First-principles data

formula  system  method  remark  result
BCl3 adsorbed on bare Ge(111), with adatoms and rest atoms (2×2)  coverage 0.60 per nm², intact  RPBE-D3//r2SCAN+rVV10  the same calculation in r2SCAN+rVV10 missed its lab check; at best metastable, as a reacted form is lower in r2SCAN+rVV10  adsorption energy (negative if bound) -0.84 eV
C2H6 adsorbed on Sc/Si-terminated ScSi(010) (axes c < a < b)  -  optB88-vdW//rev-vdW-DF2  the same calculation in rev-vdW-DF2 missed its lab check  adsorption energy E_ads (negative = bound) -0.41 eV; E_f (vs. CH₄(g), H₂(g)) 0.30 eV